Computed values

Task: estimate the r2SCAN result for Cr3Ti3CN5 (P3m1) (remark: not the ground state).
Answer: unit-cell edge length a 2.988 Å and unit cell dimension c 14.52 Å

Q: What does r2SCAN give for CsSrTeF (P4/nmm)?
A: The elastic Debye temperature θD is 123.5 K.

Q: What does SevenNet-l3i5 (machine-learned potential) give for Se incorporated on the N sublattice (site 2 of 3) in ZnSrC2N4 (P2_1/m) (1/16 substitution)?
A: The substitution energy is 1.58 eV.

Q: What does r2SCAN+rVV10 give for neutral antisite Ni on the Cu sublattice (site 1 of 2) in Cu4Ni3 (I4/mmm) (35-site supercell, μ_Ni at the Ni-rich limit) (remark: doubtful: it includes the strain energy of another functional's geometry)?
A: The ΔEf is 0.17 eV.

Q: What does HSE06 give for Bi incorporated on the Te sublattice (site 2 of 3) in GaBa2Te4 (P2_1/m) (1/16 substitution) (remark: doubtful: the k-mesh, or the interpolation on it, may be too coarse)?
A: The substitution energy is 2.36 eV.

Q: What does HSE06 give for Al5Ni2Ti (100) (I4/mmm) (9.8 Å slab)?
A: The electron work function is 4.52 eV.

Q: What does PBEsol give for MgSc3Ni2 (P4/mmm) (remark: without LO-TO splitting)?
A: The maximum zone-center phonon frequency (no LO-TO splitting) is 273 1/cm.

Task: estimate the HSE06 result for Ru4Y5Ca (101) (P4/mmm) (10.0 Å slab).
Answer: electron work function 3.23 eV

Task: estimate the PBEsol result for Ti8N3O2 (C2/m).
Answer: E_form -1.82 eV per atom

Q: What does LAK give for Mg3SeTe2 (010) (Cc) (20.0 Å slab)?
A: The ionization potential is 6.07 eV.

Task: estimate the HSE06 result for a slab model of the (100) surface of ScGeO (≈7-Å-thick layer with the outermost Sc substituted by Bi, indices in the ordered crystal's lattice basis).
Answer: DOS near EF (about ±0.2 eV) 0.179 states/eV per atom

Q: What does PBEsol give for a neutral Ga vacancy (site 5 of 6) in Ga6N5As (Cm) (24-atom cell, from the pure elements) (remark: doubtful: a label or description may not fit the structure that was computed)?
A: The ΔEf is 2.29 eV.

Q: What does PBEsol give for GaIn3PAs3 (010) (Cm) (4.2 Å slab)?
A: The electron affinity (EA) is 3.64 eV.

Q: What does r2SCAN give for GaRhLa (10-10) (P-62m) (6.1 Å slab)?
A: The average nearest-neighbor distance is 2.707 Å, the extent of the slab's atomic coordinates along the surface normal is 4.951 Å and the separation of the closest pair of atoms is 2.580 Å.

Q: What does MACE-MPA-0 (machine-learned potential) give for the (100) surface of NaO2Cl (C2/c) (5.8 Å film)?
A: The surface energy σ is 0.24 J m⁻².

Q: What does optB86b-vdW give for InZrSeS (11-20) (R3m) (7.2 Å slab)?
A: The DOS near EF (about ±0.2 eV) is 0.419 states/eV per atom.

Q: What does r2SCAN give for N incorporated on the O sublattice in In3Sc9O2 (P-3m1) (1/4 substitution)?
A: The substitution energy is 1.76 eV.

Task: estimate the PET-OMAD-S (machine-learned potential) result for S incorporated on the P sublattice in Pd3Ba8P (R-3m) (1/4 substitution).
Answer: substitution energy -1.57 eV

Q: What does HSE06 give for InAu2Lu2 (100) (P4/mbm) (11.6 Å slab)?
A: The electron work function is 3.61 eV.

Task: estimate the r2SCAN result for La3Pd4Ga4 (Immm).
Answer: E_form -0.87 eV per atom

Q: What does r2SCAN+D3(BJ)-ATM give for Ti2HfGeO8 (Immm)?
A: The calculated energy band gap is 2.27 eV.

Q: What does PBEsol give for a (110) film of Sc2NiAl (about 9 Å thick)?
A: The electron work function is 3.76 eV.

Q: What does r2SCAN give for Cr incorporated on the vanadium sublattice in VCs2F6 (Fm-3m) (1/4 substitution) (remark: doubtful: the run may have ended in a false, metastable or unconverged electronic or spin state)?
A: The substitution energy is 0.59 eV.

Task: estimate the HSE06 result for Sn substituting for In (site 3 of 3) in InAlPSb (Pmm2) (1 in 6).
Answer: calculated largest energy gap near the Fermi level 0.561 eV and calculated gap between the highest occupied and lowest unoccupied levels 0.000 eV